First-principles data

## SiH3Cl on N(CH3)2-precovered (4.0 nm⁻²) Si-terminated tetragonal MoSi2(112), 1.24 nm² cell
rev-vdW-DF2 results
remark: this method missed its lab check on clean surfaces
surface binding energy of the adsorbate, Eb (negative if bound): -0.31 eV
change in adsorbate binding energy from the clean surface (positive = weakened, negative = strengthened): 0.03 eV